| formula | space group | measured | functional | remark | result |
|---|---|---|---|---|---|
| fcc Cu(110)/CaFe2O4-type SrY2O4(001) Schottky contact | - | - | r2SCAN+rVV10 with HSE06 band edges | this method failed a lab check: a barrier's change between two metals on one substrate | electron barrier height 1.86 eV; hole barrier height 3.45 eV |
| Cr(110) on wolframite-type ZnWO4(010) | - | - | r2SCAN+rVV10 | this method failed a lab check: a work of adhesion's change between two substrates | reversible work per unit area to separate the interface into two free surfaces 1.89 J/m^2; work of adhesion (capped at twice the metal surface energy) 1.89 J/m^2; contact angle (CA) 113 degrees |
| cubic Mo3Si(100) covered by tetragonal Ti5Si4(001) | - | - | r2SCAN+rVV10 | - | work per unit area to separate the interface into two free surfaces 5.09 J/m^2; smallest cross-interface atomic separation 2.42 Å; contact potential difference (CPD) 0.349 eV |
| orthorhombic Sr3P4(110) with a monoclinic Sb2AsS2(20-1) overlayer | - | - | r2SCAN+rVV10 with HSE06 band edges | - | valence band discontinuity ΔEv (positive if higher in the film) 0.370 eV; conduction band discontinuity ΔEc (positive if higher in the film) -0.524 eV |
| P41212 TeO2(101) on P63/mmc BN(0001) | - | - | r2SCAN+rVV10 | - | work per unit area to separate the interface into two free surfaces 0.299 J/m^2; smallest cross-interface atomic separation 3.14 Å; interface dipole barrier 0.242 eV |
| AlGaP (Al content 25%)/Al0.0625Ga0.9375As0.25P0.75 heterojunction on a (001) GaP substrate | - | - | HSE06 with spin–orbit coupling | - | conduction band discontinuity ΔEc (positive if higher in the second layer) 0.0935 eV; valence band discontinuity ΔEv (positive if higher in the first layer) -0.327 eV; computed band gap of the first layer 2.23 eV; computed band gap of the second layer 1.99 eV |
| fcc Cu(111) covered by rhombohedral PtTe(0001) | - | - | r2SCAN+rVV10 | - | work per unit area to separate the interface into two free surfaces 1.43 J/m^2; smallest cross-interface atomic separation 2.50 Å; contact potential difference (CPD) -0.245 eV |
| orthorhombic NdRhO3(100) covered by tetragonal Ta3B2(110) | - | - | r2SCAN+rVV10 | this method failed a lab check: work of separation | work per unit area to separate the interface into two free surfaces 5.11 J/m^2 |
| Pbcn V2C(010) on P-4m2 InGaSb2(100) [zincblende (110)] | - | - | r2SCAN+rVV10 | - | smallest cross-interface atomic separation 2.02 Å; interface dipole barrier -0.598 eV |
| zircon-type ThSiO4(100) with a rhombohedral KPrS2(0001) overlayer | - | - | r2SCAN+rVV10 with HSE06 band edges | 4f levels left out | valence band discontinuity ΔEv (positive if higher in the film) 4.76 eV; conduction band discontinuity ΔEc (positive if higher in the film) 1.04 eV |
| orthorhombic Sr2In2O5(100) covered by tetragonal LaCuOSe(100) | - | - | r2SCAN+rVV10 | - | smallest cross-interface atomic separation 2.06 Å; interface dipole barrier 0.433 eV |
| zircon-type ThSiO4(110) covered by body-centered cubic Nb(110) | - | - | r2SCAN+rVV10 | - | smallest cross-interface atomic separation 2.10 Å; interface dipole barrier 1.07 eV |
| tetragonal Ba2Nb5O9(001)/SnSe(010) [Cmcm] Schottky contact | - | - | r2SCAN+rVV10 with HSE06 band edges | this method failed a lab check: a barrier's change between two metals on one substrate | electron barrier height -0.319 eV; hole barrier height 0.809 eV |
| P63/mmc Ti2AlN(0001) on I-42d ZnSiAs2(110) | - | - | r2SCAN+rVV10 with HSE06 band edges | this method failed a lab check: a barrier's change between two metals on one substrate | electron barrier height 0.772 eV; hole barrier height 0.922 eV |
| CrSi2-type NbGe2(0001) covered by hexagonal Nb2AlC(0001) | - | - | r2SCAN+rVV10 | - | work per unit area to separate the interface into two free surfaces 4.51 J/m^2; smallest cross-interface atomic separation 2.56 Å; contact potential difference (CPD) 0.407 eV |
| orthorhombic Sr2Nb2O7(010) covered by tetragonal Ba2CaWO6(001) | - | - | r2SCAN+rVV10 | - | work per unit area to separate the interface into two free surfaces 0.927 J/m^2; smallest cross-interface atomic separation 2.28 Å; interface dipole barrier -0.0331 eV |
| fcc Cu(110) covered by B2 NdCd(110), coincidence cell 4 | - | - | r2SCAN+rVV10 | - | work per unit area to separate the interface into two free surfaces 2.59 J/m^2; smallest cross-interface atomic separation 2.57 Å; contact potential difference (CPD) -0.935 eV |
| cubic C(111) covered by β-Mg2Si(111) | - | - | r2SCAN+rVV10 | - | smallest cross-interface atomic separation 2.08 Å |
| ZnH8C6O4 | P-1 | - | r2SCAN+rVV10 | - | Wad on Ag(111) (r²SCAN+rVV10) 0.25 J/m^2; excess energy per unit area of the interface with silver (111) at the r²SCAN+rVV10 level 1.02 J/m^2; wetting ratio with the silver (111) surface calculated using r2SCAN with the rVV10 van der Waals correction 0.10 |
| hexagonal Sc2O2S(0001) with a hexagonal CdS(10-10) overlayer | - | - | r2SCAN+rVV10 with HSE06 band edges | - | valence band discontinuity ΔEv (positive if higher in the film) -0.117 eV; conduction band discontinuity ΔEc (positive if higher in the film) -1.17 eV |
| cubic antiperovskite Sr3BiN(110) with a monoclinic As2Se3(010) overlayer | - | - | r2SCAN+rVV10 with HSE06 band edges | - | valence band discontinuity ΔEv (positive if higher in the film) -1.49 eV; conduction band discontinuity ΔEc (positive if higher in the film) -0.251 eV |
| rhombohedral MgCN2(01-12) covered by tetragonal Ta2Ni(101) | - | - | r2SCAN+rVV10 | this method failed a lab check: work of separation | work per unit area to separate the interface into two free surfaces 1.11 J/m^2 |
| orthorhombic perovskite SrRuO3(010)/cubic SrTiO3(100) Schottky contact | - | SrRuO3 on SrTiO3: Schottky barrier for electrons 1.27 eV (single crystal, 300 K, Nb-doped, SrO-terminated interface, local barrier, BEEM) | r2SCAN+rVV10 with HSE06 band edges | this method failed a lab check: a barrier's change between two metals on one substrate | electron barrier height 0.998 eV; hole barrier height 2.34 eV |
| AlOCl on SnS | - | - | HSE06 with r2SCAN's spin-orbit shift | - | computed band gap of the bottom layer 2.13 eV; computed band gap of the top layer 7.51 eV |
| cubic BeS(110) covered by tetragonal Ta2B(001) | - | - | r2SCAN+rVV10 | this method failed a lab check: work of separation | work per unit area to separate the interface into two free surfaces 1.94 J/m^2 |
| Al2OTi3 | P4132 | - | r2SCAN | - | E_f -1.28 eV atom⁻¹ |
| ZrNBr bilayer | - | - | r2SCAN+rVV10 | - | energy per unit area required to separate the layers 0.259 J/m^2; tangential stiffness 10.0 GPa/nm; z_min(upper-layer nuclei) − z_max(lower-layer nuclei) 3.24 Å |
| face-centered cubic Ag(110)/α-ZnAl2S4(110) Schottky contact | - | - | r2SCAN+rVV10 with HSE06 band edges | this method failed a lab check: a barrier's change between two metals on one substrate | electron barrier height 0.681 eV; hole barrier height 2.73 eV |
| Gd3Si5 deposited on Si(110), with interfacial B | - | - | r2SCAN | - | interfacial energy per unit area (γ_int) 1.05 J/m^2 |
| cubic SrO(100) with a cubic ZnSe(100) overlayer | - | - | r2SCAN+rVV10 with HSE06 band edges | - | valence band discontinuity ΔEv (positive if higher in the film) 1.53 eV; conduction band discontinuity ΔEc (positive if higher in the film) -0.906 eV |
| hexagonal MoSe2(0001) covered by cubic BaO(100) | - | - | r2SCAN+rVV10 | - | work per unit area to separate the interface into two free surfaces 0.433 J/m^2; smallest cross-interface atomic separation 3.53 Å; interface dipole barrier -0.972 eV |
| P213 CoSi(100) on Cmce Ba2PdF6(100) | - | - | r2SCAN+rVV10 with HSE06 band edges | this method failed a lab check: a barrier's change between two metals on one substrate | electron barrier height 1.03 eV; hole barrier height 2.99 eV |